DFT results

Q: What does PBEsol on HSE06 geometries give for a Tc-for-Hf substitution in baddeleyite-type hafnium(IV) oxide (charge +1, spin 1, about C1 symmetry, nucleus: O with 1 Tc at 1.93 Å and 2 Hf at 2.14 to 2.20 Å, 1.93 Å from the atom with the most spin)?
A: The isotropic ¹⁷O hyperfine constant A$_{iso}$ is -3.04 MHz, the electron–nuclear dipolar coupling constant T for ¹⁷O (A∥ = A$_{iso}$ + 2T) is -5.52 MHz, the ¹⁷O quadrupole coupling constant is -3.67 MHz and the atomic spin population (Voronoi partitioning) is 0.098 electrons.

Q: What does HSE06 give for a nearest-neighbor Nb$_{Zr}$–V$_{O}$ pair in m-ZrO$_{2}$ (charge -1, spin 1, on the O site with 4 Zr at a mean 2.21 Å, about C1 symmetry, nucleus: O with 3 Zr at 2.17 to 2.19 Å and 1 Nb at 2.24 Å, 2.24 Å from the atom with the most spin)?
A: The isotropic ¹⁷O hyperfine constant A$_{iso}$ is 1.20 MHz, the electron–nuclear dipolar coupling constant T for ¹⁷O (A∥ = A$_{iso}$ + 2T) is 1.91 MHz, the ¹⁷O quadrupole coupling constant is 0.64 MHz, the asymmetry parameter of the electric-field-gradient (EFG) tensor is 0.77, the atomic spin population (Voronoi partitioning) is 0.064 electrons and the integrated p spin density inside the atomic PAW sphere is 0.009 electrons.

Q: What does r²SCAN on HSE06 geometries give for La on Hf's site next to Y on Zr's site in HfZrO4 (space group Pc) (polar orthorhombic phase, Hf and Zr in alternate (001) planes, charge -1, spin 1/2, about C1 symmetry, nucleus: O with 2 Hf at 2.05 to 2.12 Å and 1 Zr at 2.17 Å, 2.71 Å from the atom with the most spin) (remark: this charge is never the stable one; the defect's images may have set the spin's place; in a test radical the isotropic part was over 25% off the all-electron value)?
A: The isotropic ¹⁷O hyperfine constant A$_{iso}$ is -7.87 MHz and the electron–nuclear dipolar coupling constant T for ¹⁷O (A∥ = A$_{iso}$ + 2T) is -8.09 MHz.

Task: estimate the HSE06 result for Hf on Al's site next to a vacancy of Al in θ-Al2O3 (space group C2/m) (charge +1, spin 3/2, on the Al site with 4 O at a mean 1.77 Å and the Al site with 4 O at a mean 1.77 Å, about Cs symmetry, nucleus: O with 3 Al at 1.77 to 1.97 Å, 3.81 Å from the atom with the most spin) (remark: the ground state is unsure).
Answer: isotropic ¹⁷O hyperfine constant A$_{iso}$ -16.6 MHz, electron–nuclear dipolar coupling constant T for ¹⁷O (A∥ = A$_{iso}$ + 2T) -12.1 MHz, ¹⁷O quadrupole coupling constant 0.67 MHz, asymmetry parameter of the electric-field-gradient (EFG) tensor 0.54, atomic spin population (Voronoi partitioning) 0.209 electrons and PAW-sphere s spin population of the atom 0.008 electrons